Calculated properties

HSE06 gives PrNiSi [I4_1md] a magnetization M of 0.70 μ_B/atom.

HSE06+D3(BJ) predicts that a two-dimensional crystal of Ga4TeSeS2 (-1.5% uniaxial strain along a shortest lattice vector) has a calculated energy band gap of 2.27 eV.

r²SCAN gives Li5Al2 [C2/c] a volumetric mass density of 1.246 g/cm³, an average nearest-neighbor distance ⟨d_NN⟩ of 2.731 Å, a length of lattice vector a of 12.61 Å, a b-axis length of 5.144 Å, a unit cell dimension c of 7.297 Å and a conventional unit cell angle β of 92.34 degrees.

PET-OMAD-S (machine-learned potential) gives Sn3SeTe2 [P-3m1] (+1% uniaxial strain along [0001]) a lowest optical phonon frequency at Γ (imaginary shown as negative) of 27.48 cm-1.